Calculated properties

TiSi3O8 (R3m) (+1.12% shear strain between [0001] and [1-100]) was studied in LDA, where its E_strained − E_unstrained equals 0.202 meV per atom and its shear stress component equals 0.319 GPa. Within SCAN, HZO (No. 65) (remark: doubtful: it includes the strain energy of another functional's geometry) is found to have a formation energy per atom of -3.8 eV atom⁻¹. A sheet of SbVN2Cl2 (biaxial in-plane strain ε = +0.8%) was studied in PBEsol, where its computed E_g equals 0.0 eV. NbBiSr2Te6 (No. 164) was studied in MACE-MPA-0 (machine-learned potential), where its formation energy per atom equals -0.6 eV atom⁻¹. Al4Zn4EuBe4 (No. 12) was studied in PBE+U, where its magnetization M equals 0.0 μB per atom. NbHfSrBaO6 (No. 131) was studied in PBE, where its formation energy per atom equals -3.1 eV atom⁻¹. spinel zinc gallate (No. 227) (uniaxial strain ε = +3.6% along [111]) was studied in PET-MAD-S 1.6 (machine-learned potential), where its average volume per atom equals 11 Å3/atom. Within PBEsol, PbSrZrSnO6 (P4/mmm) (at 5 GPa) is found to have a lattice constant a of 4.073 Å, a unit-cell edge length c of 16.20 Å, a crystallographic density D_x of 7.423 g/cm³, a mean nearest-neighbor separation of 2.191 Å, a shortest bond length from Zr to its first coordination sphere of 2.037 Å and a maximum first-shell bond length around zirconium of 2.063 Å. CdSnSSe (No. 160) was studied in LDA, where its average volume per atom equals 23 Å3/atom. Experimentally, Si (Fd-3m) at ambient pressure has a longitudinal speed of sound of 8.43 km/s (approximate) and a transverse speed of sound of 5.4 km/s. Experimentally, Si (cubic, Fd-3m) at ambient pressure has a Poisson's ratio of 0.28. Experimentally, Si (diamond, Fd-3m) at ambient pressure has a Debye temperature of 625 K (mean value). diamond cubic silicon (at 1.5 gigapascals) was studied in LDA, where its isotropic Poisson ratio (VRH) equals 0.244, its longitudinal sound velocity v_l (polycrystalline) equals 8.848 km s⁻¹, its transverse wave speed c_T in a polycrystalline solid equals 5.147 km s⁻¹ and its Debye characteristic temperature from elastic data equals 632.0 K. Within PBE, Nb8Ni2SnSi (P422) is found to have a computed E_g of 0.0 eV. Within PBE, AlFe3Mo3Ge (No. 6) is found to have an average DOS within approximately ±0.2 eV of the Fermi level of 0.786 states/eV per atom, a spin polarization near the Fermi level of -2.67 % and a largest local magnetic moment (spin contribution) of 2.145 μB. Nb3TaAs2P2 (No. 25) (-2.4% equibiaxial strain in (001)) was studied in r²SCAN (remark: doubtful), where its average DOS within approximately ±0.2 eV of the Fermi level equals 0.121 states/eV per atom. InAlN2 (Cm) (-0.75% uniaxial strain along [010]) was studied in PBEsol, where its E_strained − E_unstrained equals 0.523 meV per atom and its uniaxial stress (+ tensile, − compressive) equals -1.656 GPa. In the lab, Pt (Fm-3m) shows a bulk modulus of 278.3 GPa (300 K). Within PBE, platinum (No. 225) is found to have a bulk elastic modulus of 243 GPa. Within PBEsol, AgLa (No. 221) is found to have an average DOS within approximately ±0.2 eV of the Fermi level of 1.065 states/eV per atom and a Fermi velocity averaged over the Fermi surface of 4.659 10⁵ m/s.